Sr4CaB3PN5 (Pm), large pair separation by r²SCAN (remark: doubtful: the cells may differ in a second way, such as a distortion that only some of them made, so their differences needn't come from the stated change) => pair interaction energy E_int (negative values indicate attraction) -1.433 eV
Ta4CdRh11 (Amm2), two solute atoms near each other by TM (remark: doubtful: it includes the strain energy of another functional's geometry) => pair interaction energy E_int (negative values indicate attraction) -0.221 eV